tetragonal CoVGe (space group P4₂/mmc, #131) / r2SCAN meta-GGA / density 7.222 g/cm³ / mean distance to the nearest neighbour 2.390 Å
orthorhombic WMoV₂S₈ (space group Pmm2, #25) / r2SCAN+D3(BJ) / density 5.047 g/cm³ / mean distance to the nearest neighbour 2.356 Å / lattice constant a 3.166 Å / lattice constant b 12.06 Å / lattice constant c 5.500 Å / mean distance from the V site to its 6 nearest neighbours 2.350 Å